Computed values

diamond cubic Si (Fd-3m), interstitial C next to interstitial O, charge +1, Cs symmetry
functional: RPBE at r2SCAN's lattice
average C–Si bond length (3 bonds of the defect C, 64-site supercell, single k-point): 1.807 Å
average O–Si bond length (2 bonds of the defect O, 64-site supercell, single k-point): 1.781 Å